Calculated properties

ScMg2Ag (F-43m), (111) surface, ending in Sc over Ag; r²SCAN; workfunction: 2.88 eV